According to r2SCAN, a neutral iridium-on-silicon antisite defect in PdIrSi (F-43m) (supercell of 48 atoms) has a N(E) within ~0.4 eV of E_F of 0.408 states/eV per atom.